Computed values

rhombohedral Co<sub>17</sub>Th<sub>2</sub> was studied in r2SCAN, where its density of states within about 0.4 eV of the Fermi level equals 0.970 states/eV per atom, its spin polarisation near the Fermi level equals -66.12 % and its largest spin moment on one atom equals 1.877 μB.
Within LDA, SnTe<sub>2</sub> (No. 227) is found to have a density of states within about 0.4 eV of the Fermi level of 0.668 states/eV per atom.
Within PBE, ZrHfS<sub>3</sub>O (No. 38) is found to have a density of states within about 0.4 eV of the Fermi level of 0.065 states/eV per atom.
Within LDA, Cu2Al2HfSnO8 (Imm2, #44) is found to have a density of states within about 0.4 eV of the Fermi level of 0.347 states/eV per atom, a spin polarisation near the Fermi level of -19.65 % and a largest spin moment on one atom of 0.131 μB.
Al<sub>6</sub>CoRhRu<sub>4</sub> (No. 99) (ε<sub>biax</sub> = +1.5% in the (001) plane) was studied in PBEsol, where its density of states within about 0.4 eV of the Fermi level equals 0.569 states/eV per atom, its energy relative to the unstrained cell equals 6.574 meV/atom and its mean in-plane stress, positive in tension equals 5.438 GPa.
Within PBEsol, Ni<sub>9</sub>PtFe<sub>2</sub> (No. 123) (ε<sub>biax</sub> = +3% in the (001) plane) is found to have a density of states within about 0.4 eV of the Fermi level of 1.052 states/eV per atom, a spin polarisation near the Fermi level of -54.70 %, a largest spin moment on one atom of 2.854 μB, an energy relative to the unstrained cell of 14.70 meV/atom and a mean in-plane stress, positive in tension of 6.850 GPa.
Within r2SCAN, PbGe<sub>11</sub> (No. 156) is found to have a density of states within about 0.4 eV of the Fermi level of 0.090 states/eV per atom, a shear modulus (Hill average) of 43.75 GPa, a Young's modulus (Hill average) of 106.8 GPa, an elastic constant C11 of 127.7 GPa, an elastic constant C12 of 37.02 GPa and an elastic constant C13 of 23.40 GPa.
Within PBE, Sn<sub>2</sub>WHfO<sub>8</sub> (No. 47) is found to have a density of states within about 0.4 eV of the Fermi level of 0.298 states/eV per atom.
Within LDA, WHfIn<sub>2</sub>O<sub>7</sub> (No. 8) is found to have a density of states within about 0.4 eV of the Fermi level of 0.348 states/eV per atom.
Within PBE, RuTiO<sub>4</sub> (No. 113) (-1% axial strain in the [001] direction) is found to have a density of states within about 0.4 eV of the Fermi level of 0.516 states/eV per atom, an energy relative to the unstrained cell of 0.597 meV/atom and a uniaxial stress, positive in tension of -1.789 GPa.
Within LDA, Sn (No. 74) is found to have a density of states within about 0.4 eV of the Fermi level of 0.486 states/eV per atom.
NiCo<sub>3</sub>Si<sub>8</sub> (No. 65) (pressure: 5 GPa) was studied in optB88-vdW, where its density of states within about 0.4 eV of the Fermi level equals 0.263 states/eV per atom.
VLiSSe (No. 8) was studied in RPBE, where its density of states within about 0.4 eV of the Fermi level equals 0.602 states/eV per atom and its largest spin moment on one atom equals 1.476 μB.
Within PBE, TaVN2 (P-6) (+0.75% uniaxial strain along [1-100]) is found to have a density of states within about 0.4 eV of the Fermi level of 0.247 states/eV per atom, an energy relative to the unstrained cell of 0.713 meV/atom and a uniaxial stress, positive in tension of 2.898 GPa.
MoRe<sub>2</sub>O<sub>9</sub> (No. 139) (I4/mmm configuration, 56% heteroatomic pairs) was studied in revPBE+U, where its density of states within about 0.4 eV of the Fermi level equals 0.194 states/eV per atom.
Within PBEsol, Sn<sub>5</sub>Ge<sub>5</sub>Si<sub>2</sub> (No. 8) is found to have a density of states within about 0.4 eV of the Fermi level of 0.112 states/eV per atom.